ZrSeTe [P3m1, No. 156] was studied in LDA, where its elastic constant C13 equals 15.76 GPa, its elastic constant C33 equals 55.18 GPa, its elastic constant C44 equals 19.19 GPa and its Poisson's ratio (Hill average) equals 0.218. Within PBEsol, Al₂CS [R3m, No. 160] is found to have an elastic constant C13 of 34.18 GPa, an elastic constant C33 of 169.6 GPa and an elastic constant C44 of 43.77 GPa. ZrCr₂N₃ [I4/mmm, No. 139] was studied in PBEsol (remark: not the ground state), where its elastic constant C13 equals 104.4 GPa, its elastic constant C33 equals 569.7 GPa, its elastic constant C44 equals 119.2 GPa and its largest spin moment on one atom equals 2.129 μB. Within PBE, Y₂STe₂ [P6̄m2, No. 187] is found to have an elastic constant C13 of 12.24 GPa, an elastic constant C33 of 120.7 GPa, an elastic constant C44 of 11.26 GPa, a Poisson's ratio (Hill average) of 0.348, a longitudinal speed of sound in a polycrystal of 3.902 km/s and a transverse speed of sound in a polycrystal of 1.885 km/s.